When La3TiAl2O9 (#123) is calculated with MACE-MPA-0 (machine-learned potential) (remark: without LO-TO splitting), the highest zone-center phonon is 666 cm-1.